HSE06 gives MgTiAu4 in Cmmm, no. 65 (remark: doubtful: it includes the strain energy of another functional's geometry) a formation enthalpy of -0.5 eV atom⁻¹.
HSE06 predicts that SiO2 in C2/m, no. 12 has a formation enthalpy of -2.9 eV atom⁻¹. In experiments on SiO2 (alpha quartz, P3121), the formation enthalpy is -910.94 kJ/mol.